Sc5Zn4Al (space group P4/mmm) by HSE → lowest optical phonon at the zone centre (negative if imaginary) 76.92 cm⁻¹